rev-vdW-DF2 gives the band of the Si-O stretch of OH bonded to Si (mixed with the motion of the slab's own bonds; the higher in wavenumber of 2 such; one mode per cell) at the reacting site before the step O-H* + SiPh(OMe)3 → O-SiPh(OMe)2* + MeOH on amorphous SiO2 surface carrying 4.1 × 10¹⁴ OH/cm² (computational cell 1.5 nm² in area) (remark: such values missed their lab check in r2SCAN+rVV10; one small patch, and a learned potential made the glass) a harmonic wavenumber of 933 cm⁻¹.

r²SCAN+rVV10 predicts that the band of the twist of SiH2 bonded to Cl and Ge (one mode per cell) at the reacting site after the step SiH2Cl2(g) → SiH2Cl* + Cl* (at the two atoms of one dimer (bare Si and bare Ge)) on otherwise hydrogen-saturated 2×1 silicon (001) surface (computational cell 2.4 nm² in area) (remark: the product may have lower forms) has a harmonic wavenumber of 693 cm⁻¹ and a harmonic wavenumber ν̃ of the deuterated analogue (D instead of H) of 498 cm⁻¹.